Calculated properties

Compound	Space group	System	Functional	N(E) within ~0.2 eV of E_F [states/eV per atom]	Strain energy [meV/atom]	Average in-plane stress (tensile positive) [GPa]
tetragonal YFeIrSi2	I-4m2	(001) biaxial strain, ε = +2%	GGA-PBEsol	0.417	12.38	6.370